crystal  symmetry  system  functional  remark  result
La3TiBi5  P63/mcm  -  r²SCAN  -  shear modulus 29 GPa; Young's modulus 74 GPa
BaMn₃S₄  No. 13  -  HSE06  -  volume 26 Å³ per atom
HgSeS₃  No. 144  -  r²SCAN  -  density 4.86 g/cm³; energy above competing phases 74 meV/atom; cohesive energy 2.40 eV/atom
YMgRh₂IrZn  No. 36  -  r²SCAN  -  energy of formation -0.6 eV per atom
V₃PtC₂  No. 194  -  r²SCAN  -  shear modulus 119.7 GPa; Young's modulus 312 GPa
Y₂TiN₂  No. 8  -  r²SCAN  the magnetic order is undecided  net moment 0.0 μB per atom
Al2MoO6  C2  -  r²SCAN  -  calculated band gap 3.1 eV
Ni₄Si₃  No. 26  -  r²SCAN  -  volume 11 Å³ per atom
BiMg₂Fe₃O₉  No. 182  -  r²SCAN+U  the magnetic order is undecided  largest atomic moment 3.79 μB; magnetisation 0.00 T; lead of parallel spins over the best other order -216 meV per magnetic atom
SbSe₃  No. 139  -  r²SCAN+rVV10  -  volume 25 Å³ per atom
La₃Th₄Ga₃  No. 100  -  r²SCAN  -  energy of formation -0.3 eV per atom
Rh₂ZrO₅  No. 15  -  r²SCAN  -  volume 12 Å³ per atom
HgZn₂In₄Se₉  No. 1  -  r²SCAN+rVV10  -  calculated band gap 1.2 eV
RbTaS₃  No. 186  -  HSEsol  -  calculated band gap 0.8 eV
V2Mn3Ge  Immm  double counting: fixed, bands: r2scan, kelvin: 600  r²SCAN+DMFT at 600 K with a fixed double counting  -  magnetic ions' share of the states at the poorer edge of the gap by DMFT, taken as 0 if there is no gap or a wide band sets it 0.00 %
Ni₃MoO₆  No. 148  -  r²SCAN+U  -  net moment 0.0 μB per atom